First-principles data

compound & case & method & remark & result \\
\hline
SnO2 glass & one Kr atom, lowest-energy interstitial site of one cell, centre 2.28 Å from the nearest pristine host atom, shortest contact with the host Kr···O 2.65 Å, static configuration & r²SCAN+rVV10 & a learned potential made the glass & Bader atomic charge Q(Kr) 0.02 e; maximum displacement magnitude among the glass matrix atoms 0.58 Å; glass-network distortion energy ΔE_dist 0.65 eV \\
MgSiO3 glass & one Kr atom, at one cell's bottleneck, in a ring of 3 Mg, 2 Si and 5 O atoms, centred 1.49 Å from the nearest atom of the undisturbed glass, closest contact Kr to O 2.55 Å, at the transition state & r²SCAN+rVV10 & a learned potential made the glass; bonds of the glass change; one of the path's saddles is unconfirmed, so the barrier may be too low; a lower path may be missing & Bader atomic charge Q(Kr) -0.04 e; maximum displacement magnitude among the glass matrix atoms 1.59 Å; glass-network distortion energy ΔE_dist 1.91 eV; strain energy not recovered on removing the gas 0.16 eV \\